Calculated properties

compound  symmetry  theory  result
LaSe2F  Pm, No. 6  r²SCAN+rVV10  electron effective mass 0.40 m_0
Sc4Co3Sb4  Pm, No. 6  r2SCAN  total spin magnetic moment with spin-orbit coupling 2.85 μB per formula unit